Simulation summary

| Formula | Space group | Functional | Remark | Result |
|---|---|---|---|---|
| Al3PAsSb | P3m1 | TASK | - | orientationally averaged effective hole mass (harmonic average) 0.325 m_e |
| KAcSnPbSe4 | I-4m2 | optB86b-vdW | - | orientationally averaged effective hole mass (harmonic average) 0.114 m_e |
| FeInSrF6 | P3m1 | r2SCAN | - | orientationally averaged effective hole mass (harmonic average) 2.027 m_e; highest spin moment of any atom 4.129 μB |
| TiAuIn | F-43m | LDA | - | orientationally averaged effective hole mass (harmonic average) 0.964 m_e; G_H 48.93 GPa; E_VRH 130.6 GPa; elastic modulus C11 179.3 GPa; elastic modulus C12 107.5 GPa |
| Bi3Sr4Rb3KAs | I4mm | optPBE-vdW | doubtful | orientationally averaged effective hole mass (harmonic average) 0.981 m_e |
| GaVO4 | Cmcm | WC | - | orientationally averaged effective hole mass (harmonic average) 1.775 m_e |
| ZrSrGe2O7 | C2 | MS2 | - | orientationally averaged effective hole mass (harmonic average) 2.098 m_e |
| ZrSiC2 | Cm | r2SCAN | doubtful | orientationally averaged effective hole mass (harmonic average) 0.804 m_e |
| Ga2In2P3Sb | Cmm2 | r2SCAN | - | orientationally averaged effective hole mass (harmonic average) 0.122 m_e |
| AlGaB2P4 | Amm2 | PBEsol | - | orientationally averaged effective hole mass (harmonic average) 0.272 m_e; G_H 78.71 GPa; E_VRH 192.7 GPa; Poisson's ratio (Voigt–Reuss–Hill average) 0.224; empirically estimated Vickers hardness 11.88 GPa |
| BaYAgSTeSe | Cmc21 | PBEsol | - | orientationally averaged effective hole mass (harmonic average) 0.373 m_e; G_H 28.82 GPa; E_VRH 72.45 GPa; max. Γ phonon freq. (computed cell) 249.4 cm⁻¹; mixing energy relative to BaYAgSSe2 and BaYAgSTe2 in the Cmcm structure 6.562 meV per atom; Poisson's ratio (Voigt–Reuss–Hill average) 0.257 |
| Cu4Ca2SeS3 | Cm | PBEsol | - | orientationally averaged effective hole mass (harmonic average) 0.340 m_e; G_H 32.57 GPa; E_VRH 86.47 GPa; max. Γ phonon freq. (computed cell) 303.9 cm⁻¹; mixing energy relative to CaCu2S2 and CaCu2Se2 in the P-3m1 structure 5.146 meV per atom; Poisson's ratio (Voigt–Reuss–Hill average) 0.328 |
| BaPbTi3O8 | Cm | MVS | - | orientationally averaged effective hole mass (harmonic average) 1.379 m_e |
| CuKC2 | P4/mmm | PBEsol | - | orientationally averaged effective hole mass (harmonic average) 1.017 m_e; G_H 17.73 GPa; E_VRH 45.54 GPa; elastic modulus C11 29.47 GPa; elastic modulus C12 14.22 GPa |
| AlSiTe | R-3m | r²SCAN+rVV10 | - | orientationally averaged effective hole mass (harmonic average) 0.348 m_e |
| LuBa2O3F | P4/nmm | r2SCAN | - | orientationally averaged effective hole mass (harmonic average) 1.469 m_e |
| Ga3InZn2O8 | R-3m | LDA | doubtful | orientationally averaged effective hole mass (harmonic average) 2.872 m_e |
| PbCaTeBr2 | P2/m | LDA (VWN) | - | orientationally averaged effective hole mass (harmonic average) 0.749 m_e |
| GaAl2Ag3O6 | C2/m | PBEsol | doubtful | orientationally averaged effective hole mass (harmonic average) 0.881 m_e |
| Cd3ZnAs4P4 | P1 | LDA | - | orientationally averaged effective hole mass (harmonic average) 0.193 m_e; mixing energy relative to CdAsP and ZnAsP in the I212121 structure 5.785 meV per atom |
| POCl | P4/nmm | rev-vdW-DF2 | - | orientationally averaged effective hole mass (harmonic average) 0.741 m_e |
| Ag2MgSiTe4 | I-42m | r2SCAN | - | orientationally averaged effective hole mass (harmonic average) 0.286 m_e |
| Sr3Ti2PbO9 | P-3m1 | r²SCAN+rVV10 | - | orientationally averaged effective hole mass (harmonic average) 1.155 m_e |
| InLuC3N6 | R3c | r²SCAN-L | - | orientationally averaged effective hole mass (harmonic average) 1.395 m_e |
| CdTlAsCl6 | P312 | PBEsol | - | orientationally averaged effective hole mass (harmonic average) 1.356 m_e; G_H 6.83 GPa; E_VRH 18.33 GPa; elastic modulus C11 36.39 GPa; elastic modulus C12 20.45 GPa |
| SnAuAgLi2S4 | I222 | mBJ | - | orientationally averaged effective hole mass (harmonic average) 1.155 m_e |
| CuScOSe | P4/nmm | PBEsol | doubtful | orientationally averaged effective hole mass (harmonic average) 0.507 m_e |
| Al6As5Sb | P3m1 | PBEsol | - | orientationally averaged effective hole mass (harmonic average) 0.277 m_e; G_H 37.03 GPa; E_VRH 94.06 GPa; elastic modulus C11 124.2 GPa; elastic modulus C12 43.12 GPa |
| BaLuO6Cl | P312 | r2SCAN | - | orientationally averaged effective hole mass (harmonic average) 3.671 m_e |
| SnGe2S5Te | P1 | r²SCAN+D3(BJ) | - | orientationally averaged effective hole mass (harmonic average) 0.844 m_e |
| Li2K2SeTe | P4mm | mBEEF | doubtful | orientationally averaged effective hole mass (harmonic average) 0.872 m_e |
| Fr2KAsH2F4 | I4/mmm | r2SCAN | - | orientationally averaged effective hole mass (harmonic average) 0.959 m_e |